DFT results

With GGA-PBEsol, we obtain for LaYGaZn in No. 216 (at the lattice parameters of LaYGaAl) an electron-phonon coupling constant λ of 0.550 and an electron mean free path at room temperature of 4.640 nm.
With GGA-PBEsol, we obtain for TiSi2-type titanium digermanide an electron-phonon coupling constant λ of 0.266 and an electron mean free path at room temperature of 11.73 nm.
Calculations on SnCu in No. 63 with r2SCAN meta-GGA yield an electron-phonon coupling constant λ of 0.484 and an electron mean free path at room temperature of 11.32 nm.
With r2SCAN meta-GGA, we obtain for TiPtPd₂ in No. 63 an electron-phonon coupling constant λ of 0.196 and an electron mean free path at room temperature of 20.14 nm.
Calculations on TiCuZnGa in No. 47 (at the lattice parameters of TiAuZnGa) with r2SCAN meta-GGA yield an electron-phonon coupling constant λ of 0.610 and an electron mean free path at room temperature of 3.796 nm.
Calculations on Ti₃NbCN₃ in No. 25 (at the lattice parameters of Ti₃VCN₃) with GGA-PBEsol yield an electron-phonon coupling constant λ of 0.597 and an electron mean free path at room temperature of 5.234 nm.
With GGA-PBEsol, we obtain for C49 titanium disilicide an electron-phonon coupling constant λ of 0.188 and an electron mean free path at room temperature of 14.09 nm.
Calculations on Sr2CdIn3 in Cm with r2SCAN meta-GGA yield an electron-phonon coupling constant λ of 0.302 and an electron mean free path at room temperature of 8.814 nm.
With GGA-PBEsol, we obtain for PtSi₂ in No. 58 an electron-phonon coupling constant λ of 0.388 and an electron mean free path at room temperature of 7.943 nm.
Calculations on MgScCuSn in No. 216 (at the lattice parameters of MgScPdSn) with r2SCAN meta-GGA (remark: doubtful: two programs disagree under PBEsol) yield an electron-phonon coupling constant λ of 0.448.
With GGA-PBEsol, we obtain for ZrSe in No. 63 an electron-phonon coupling constant λ of 0.393 and an electron mean free path at room temperature of 10.21 nm.
Calculations on GaAl₂N₂P in No. 156 ([11-20] axis strained uniaxially by -2.25%) with GGA-PBEsol yield an electron-phonon coupling constant λ of 0.318 and an electron mean free path at room temperature of 12.80 nm.
Calculations on WMoAl₂ in No. 6 (at the lattice parameters of WMoNi₂) with GGA-PBEsol yield an electron-phonon coupling constant λ of 0.370 and an electron mean free path at room temperature of 8.511 nm.
With r2SCAN meta-GGA, we obtain for YScGe₂ in No. 38 an electron-phonon coupling constant λ of 0.316 and an electron mean free path at room temperature of 7.096 nm.
Calculations on Ta₂HfAsP₂ in No. 38 (at the lattice parameters of Ta₂NbAsP₂) with r2SCAN meta-GGA yield an electron-phonon coupling constant λ of 0.433 and an electron mean free path at room temperature of 3.850 nm.
With r2SCAN meta-GGA, we obtain for Mo₂PtB₂ in No. 71 (at the lattice parameters of Mo₂CoB₂) an electron-phonon coupling constant λ of 0.424 and an electron mean free path at room temperature of 6.296 nm.
With r2SCAN meta-GGA, we obtain for Zr₂Mo in No. 12 (at the lattice parameters of Ti₂Mo) an electron-phonon coupling constant λ of 1.375 and an electron mean free path at room temperature of 2.410 nm.
With r2SCAN meta-GGA, we obtain for HfZrCN in Pmm2 an electron-phonon coupling constant λ of 0.900 and an electron mean free path at room temperature of 3.538 nm.
With r2SCAN meta-GGA, we obtain for NbMo₂ in No. 227 (remark: doubtful: two programs disagree under PBEsol) an electron-phonon coupling constant λ of 1.950.
Calculations on ZrTiSi₂ in No. 11 with r2SCAN meta-GGA yield an electron-phonon coupling constant λ of 0.139 and an electron mean free path at room temperature of 14.89 nm.
With GGA-PBEsol, we obtain for TaNiSi in No. 216 (remark: doubtful: two programs disagree under PBEsol) an electron-phonon coupling constant λ of 1.017.
With r2SCAN meta-GGA, we obtain for HfTaC₂ in No. 59 an electron-phonon coupling constant λ of 0.656 and an electron mean free path at room temperature of 5.448 nm.
Calculations on TaZr₃C₂N₂ in No. 65 with r2SCAN meta-GGA yield an electron-phonon coupling constant λ of 0.687 and an electron mean free path at room temperature of 5.218 nm.
Calculations on VRh₂Ag in No. 40 with GGA-PBEsol (remark: doubtful) yield an electron-phonon coupling constant λ of 0.169 and an electron mean free path at room temperature of 7.289 nm.